[r2SCAN+rVV10] BiGa2Se4 in P4/nnc: ε(0) = 16.1
[r2SCAN+rVV10] orthorhombic BaIn₂Br₄ in Pmn2₁: VB1–VB2 splitting at the VBM = 0.00 eV, closest approach in energy of the next band to the lowest conduction band in the vicinity of the CBM = 0.40 eV, minimum splitting between the top two valence bands near the VBM = 0.00 eV
[GW (G₀W₀@r2SCAN)] tetragonal PdGa₂Se₄ in I4/m, start: r²SCAN: theoretical bandgap = 2.41 eV
[r2SCAN+rVV10] hexagonal Hg₂NBr in P6₃/mmc: E_form = 0.13 eV/atom [observed: Hg2NBr (phase not stated): formation enthalpy 15 kcal/mol]